monoclinic HoTl3Sb2S6 (C2/m) | r2SCAN+rVV10 | electron occupation of the 6s subshell per thallium atom 1.9 | centroid of the occupied Tl 6s PDOS (E_VBM = 0) -4.50 eV | electron occupation of the 6p subshell per thallium atom 1.0 | electron occupation of the 5d subshell per holmium atom 1.8 | electron occupation of the 5s subshell per antimony atom 1.9 | centroid of the occupied Sb 5s PDOS (E_VBM = 0) -7.81 eV
hexagonal Bi2In6Co (P-62m) | r2SCAN+rVV10 | electron occupation of the 3d subshell per cobalt atom 8.0 | band center ε_3d − E_F of occupied Co states -1.43 eV | electron occupation of the 5s subshell per indium atom 1.3 | band center ε_5s − E_F of occupied In states -4.95 eV | electron occupation of the 5p subshell per indium atom 1.8 | electron occupation of the 6s subshell per bismuth atom 1.7
ZrIr5P (P4/mmm) | r2SCAN | electron occupation of the 4d subshell per zirconium atom 3.0 | band center ε_4d − E_F of occupied Zr states -3.21 eV | electron occupation of the 5d subshell per iridium atom 7.9 | band center ε_5d − E_F of occupied Ir states -3.10 eV | electron occupation of the 3p subshell per phosphorus atom 3.5 | band center ε_3p − E_F of occupied P states -6.18 eV
CaMgB6O8(OH)6·3H2O (P2/c) | r2SCAN | electron occupation of the 1s subshell per hydrogen atom 0.4 | centroid of the occupied H 1s PDOS (E_VBM = 0) -6.46 eV | electron occupation of the 2p subshell per boron atom 1.1 | centroid of the occupied B 2p PDOS (E_VBM = 0) -5.07 eV | electron occupation of the 2p subshell per oxygen atom 5.0 | centroid of the occupied O 2p PDOS (E_VBM = 0) -3.16 eV
orthorhombic Cu2Si (Immm) | r2SCAN | electron occupation of the 3d subshell per copper atom 9.7 | band center ε_3d − E_F of occupied Cu states -3.93 eV | electron occupation of the 3p subshell per silicon atom 3.2 | band center ε_3p − E_F of occupied Si states -4.82 eV
trigonal ScCaCsBr6 (P312) | r2SCAN+rVV10 | electron occupation of the 5p subshell per cesium atom 6.0 | centroid of the occupied Cs 5p PDOS (E_VBM = 0) -6.28 eV | electron occupation of the 3d subshell per scandium atom 1.5 | electron occupation of the 4p subshell per bromine atom 5.6 | centroid of the occupied Br 4p PDOS (E_VBM = 0) -1.00 eV
orthorhombic Mg2CuO3 (Immm) | r2SCAN+U | electron occupation of the 3d subshell per copper atom 9.2 | centroid of the occupied Cu 3d PDOS (E_VBM = 0) -3.93 eV | electron occupation of the 2p subshell per oxygen atom 5.4 | centroid of the occupied O 2p PDOS (E_VBM = 0) -3.06 eV
rhombohedral Zr6CN3 (R3) | r2SCAN | electron occupation of the 4d subshell per zirconium atom 2.7 | band center ε_4d − E_F of occupied Zr states -2.34 eV | electron occupation of the 2p subshell per carbon atom 3.3 | band center ε_2p − E_F of occupied C states -3.04 eV | electron occupation of the 2p subshell per nitrogen atom 4.1 | band center ε_2p − E_F of occupied N states -4.47 eV
MgAgAuGa (F-43m) | r2SCAN | electron occupation of the 4d subshell per silver atom 9.8 | band center ε_4d − E_F of occupied Ag states -5.68 eV | electron occupation of the 5d subshell per gold atom 9.7 | band center ε_5d − E_F of occupied Au states -5.37 eV | electron occupation of the 4s subshell per gallium atom 1.5 | band center ε_4s − E_F of occupied Ga states -6.76 eV
cubic AlTlRb2F6 (Fm-3m) | r2SCAN | electron occupation of the 4p subshell per rubidium atom 6.0 | centroid of the occupied Rb 4p PDOS (E_VBM = 0) -8.84 eV | electron occupation of the 6s subshell per thallium atom 1.8 | centroid of the occupied Tl 6s PDOS (E_VBM = 0) -1.65 eV | electron occupation of the 6p subshell per thallium atom 0.5 | centroid of the occupied Tl 6p PDOS (E_VBM = 0) -3.89 eV
Ca4NiSn8 (Pmm2) | r2SCAN | electron occupation of the 3d subshell per nickel atom 9.0 | band center ε_3d − E_F of occupied Ni states -2.16 eV | electron occupation of the 5s subshell per tin atom 1.6 | band center ε_5s − E_F of occupied Sn states -7.09 eV | electron occupation of the 5p subshell per tin atom 3.0 | band center ε_5p − E_F of occupied Sn states -2.44 eV
monoclinic ordered Sr0.5Ca0.5LaS2 (P2/m) | r2SCAN+rVV10 | electron occupation of the 5d subshell per lanthanum atom 2.1 | electron occupation of the 4f subshell per lanthanum atom 0.2 | band center ε_4f − E_F of occupied La states -3.10 eV | electron occupation of the 3p subshell per sulfur atom 4.9 | band center ε_3p − E_F of occupied S states -4.44 eV
trigonal CdBiLiF6 (P-31c) | r2SCAN | electron occupation of the 6s subshell per bismuth atom 1.9 | centroid of the occupied Bi 6s PDOS (E_VBM = 0) -7.21 eV | electron occupation of the 6p subshell per bismuth atom 0.9 | centroid of the occupied Bi 6p PDOS (E_VBM = 0) -3.95 eV | electron occupation of the 4d subshell per cadmium atom 9.9 | centroid of the occupied Cd 4d PDOS (E_VBM = 0) -5.69 eV
hexagonal WLa3O6Cl3 (P63/m) | r2SCAN | electron occupation of the 5d subshell per lanthanum atom 1.1 | centroid of the occupied La 5d PDOS (E_VBM = 0) -2.45 eV | electron occupation of the 4f subshell per lanthanum atom 0.2 | centroid of the occupied La 4f PDOS (E_VBM = 0) -1.41 eV | electron occupation of the 5d subshell per tungsten atom 3.0 | centroid of the occupied W 5d PDOS (E_VBM = 0) -4.15 eV
MgTa5Ir6 (Immm) | r2SCAN | electron occupation of the 5d subshell per tantalum atom 3.9 | band center ε_5d − E_F of occupied Ta states -3.34 eV | electron occupation of the 5d subshell per iridium atom 8.0 | band center ε_5d − E_F of occupied Ir states -3.67 eV
orthorhombic Bi3SnSr3 (Pnma) | r2SCAN+rVV10 | electron occupation of the 5s subshell per tin atom 1.6 | band center ε_5s − E_F of occupied Sn states -7.59 eV | electron occupation of the 5p subshell per tin atom 2.6 | electron occupation of the 6s subshell per bismuth atom 1.8 | band center ε_6s − E_F of occupied Bi states -10.95 eV | electron occupation of the 6p subshell per bismuth atom 4.3